formula & symmetry & case & theory & remark & result \\
\hline
HgMg2Se5Zn2 & R3m, No. 160 & uniaxially strained by +3% along [11-20], zero transverse strain & HSE & - & calculated Eg^dir 1.361 eV; strain-induced change in total energy 5.868 meV atom⁻¹; σ (uniaxial, tension positive) 2.393 GPa \\
MoTa & Amm2, No. 38 & - & r2SCAN+rVV10+SOC & - & cell volume per atom 16.5 Å³/atom \\
CaH4Mg3N4 & P2, No. 3 & - & r2SCAN+rVV10 & - & conduction-band effective mass 0.32 mₑ \\
S2Sc2Se & Immm, No. 71 & - & TASK & - & conduction-band effective mass 0.58 mₑ \\
Mg3S3SeZn & R3m, No. 160 & - & r²SCAN & - & cell volume per atom 22.7 Å³/atom \\
AgLi2Y3 & P4/mmm, No. 123 & - & WC & - & cell volume per atom 24.2 Å³/atom \\
Ag2BiCl6Tl & R3, No. 146 & - & r²SCAN & - & average ε∞ 3.967; directionally averaged long-wavelength refractive index 1.992 \\
Au2GeSnTe4 & Fmm2, No. 42 & - & r²SCAN & - & crystallographic density Dx 7.085 g/cm^3; mean nearest-neighbor separation 2.699 Å; a-axis lattice constant 8.777 Å; lattice constant b 10.11 Å; average nearest-neighbor distance at the 4-coordinate Au site 2.775 Å \\
AgCsRbSb & Ama2, No. 40 & (001)-plane biaxial strain: -1.5% & LDA & - & calculated band gap 1.08 eV \\
Cu3Ni4 & R3, No. 146 & in the Pt4Cu3 lattice & PBEsol+DMFT & - & largest long-lived d-shell local moment in the paramagnetic state 0.531 μ_B; instantaneous d-shell moment (maximum over sites) 1.037 μ_B; quasiparticle mass enhancement 3.642 \\
ScSnTe & P4/nmm & +0.5% biaxial strain in the (001) plane & GGA-PBEsol & - & frequency of the lowest Γ-point optical mode (negative values denote imaginary frequencies) 42.64 cm⁻¹ \\
AgCu4Ti & F-43m, No. 216 & - & HSE & - & calculated band gap 0.00 eV \\
As2B5N2P & R3m, No. 160 & - & r²SCAN & - & heat of formation -0.06 eV atom⁻¹ \\
3R-molybdenum(IV) selenide & - & - & r2SCAN+D3(BJ) & - & frequency of the lowest Γ-point optical mode (negative values denote imaginary frequencies) 171.1 cm⁻¹ \\
AlInN4Sc2 & R-3m, No. 166 & (0001)-plane biaxial strain: -0.75% & r²SCAN & without LO-TO splitting & highest-frequency Γ mode without LO–TO splitting 703 cm⁻¹ \\
Sr2Cu & I4/mcm & - & PET-MAD-S 1.6 (machine-learned potential) & - & VRH shear modulus G 9.57 GPa; Young's modulus (Voigt–Reuss–Hill average) 25.19 GPa; C11 43.13 GPa; C12 19.25 GPa; C13 11.16 GPa; C33 37.51 GPa \\